transition-state theory on rev-vdW-DF2//r2SCAN+rVV10 (no better than guessing on published processes) gives the initial uptake of (2,4-dimethylpentadienyl)(ethylcyclopentadienyl)ruthenium after the inhibitor (dimethylamino)trimethylsilane (100 Pa; a layer with a one-molecule gap in each cell wherever it stays, which leaves SiOCH with none) on bare Ru(0001) versus methylated amorphous SiO2 (a model of SiOCH), with 2.8 Si-CH3 and 1.4 OH per nm² (precursor at 10 Pa) (remark: this method missed its lab check on sticking probabilities; first steps on ideal surfaces, not a film's selectivity; one patch of a glass that a learned potential made; the slab may have a lower form; this approach missed its lab check on selectivity; uptake on Ru(0001) may be too high; uptake on SiOCH may be too low) a log10 of the uptake rate ratio of Ru(0001) to SiOCH at 250 °C of 10.9 and a log10 of the uptake rate ratio of Ru(0001) to SiOCH at 350 °C of 9.7.